Mg-Hf-Zn compound Mg₂HfZn₃, thin film exposing the (101) face, about 12 Å thick ({310} on the underlying cubic axes) by r2SCAN-L → work function 4.00 eV
Mo-Rh-Ni compound Mo₂RhNi in Pmmm, (110) facet, 4.4 Å film by LDA → work function 5.17 eV
Ti₄InC₂P(11-20) in P-6m2, 4.7 Å film by HSE06 → work function 3.92 eV
rhodium zinc germanide Rh₂ZnGe in P4/mmm, (110) facet, 8.5 Å film by r2SCAN+D3(BJ)-ATM → work function 4.79 eV
cobalt silver selenide Co₄AgSe₈ in F-43m, (001) facet, 14.9 Å film by HSE06 → work function 5.81 eV
ordered CoIn₀.₂Al₀.₈(110) in P4/mmm, 8.0 Å film by PBEsol → work function 4.84 eV
B19 WIr(110), 10.5 Å film by vdW-DF-C09 → work function 4.21 eV
Ba3Ag5, (110) film, about 9 Å thick, with Sr for the outermost Ba by HSE06 → work function 2.82 eV
Mg-Au-Bi compound MgAu₂Bi in P4/mmm, (110) facet, 4.8 Å film by PBEsol+D3 → work function 4.02 eV
Ta2AuAl in P4mm, (110) surface, 6.0 Å film by r2SCAN → work function 4.57 eV
Zr3Fe2Ir in P4/mmm, (110) surface, 4.5 Å film by r2SCAN → work function 3.74 eV
Mn-Pt-Cu-Al compound MnPtCuAl in F-43m, (110) facet, 8.5 Å film by HSE06 → work function 4.51 eV